AlGaO3 (R-3, no. 148), ε_[0001] = +2.4%, uniaxial
functional: rSCAN
hole mass (harmonic mean over directions): 1.704 m_e

CaCl2-type CaBr2 (Pnnm), +2.4% biaxial strain in the (100) plane
functional: r²SCAN
hole mass (harmonic mean over directions): 0.924 m_e
energy relative to the unstrained cell: 3.924 meV/atom
mean in-plane stress, positive in tension: 0.821 GPa